1. Al6Ga3ZrHf2 in No. 69, external pressure of 6 GPa: WC calculated band gap 0.00 eV